formula	space group	theory	result
Ta35MoN18	Cm	DFT (r2SCAN)	ΔHf -1.01 eV atom⁻¹
AlIrCl₆	R3	r2SCAN+rVV10	V/N 22.0 Å^3/atom
Cs₆RbSiAs₇S₁₅	P1	hybrid DFT (HSE06)	calculated min. direct gap 2.56 eV
RbHf₃TiN₅	R3m	DFT (PBEsol)	V/N 12.6 Å^3/atom